Simulation summary

| Crystal | Symmetry | Case | Method | Remark | D(E) averaged from about 0.4 eV below to about 0.4 eV above EF [states/eV per atom] |
|---|---|---|---|---|---|
| Sr₃RhN₃ | P6₃/m, #176 | rhodium-site gallium (GaRh), 1 out of 4 | DFT (LDA) | - | 0.592 |
| ZrWMo₂S₈ | P3m1, #156 | - | GFN1-xTB (tight binding) | doubtful: it relaxed to a cell whose proportions differ from the given one's by over 8% | 0.196 |
| Ag₂Cu | P4/nmm, #129 | - | SCAN+rVV10 | - | 0.277 |
| Sr₂PdZnAl₆ | R3̄, #148 | aluminum-site indium (InAl), 1 out of 24 | HSE12s | - | 0.243 |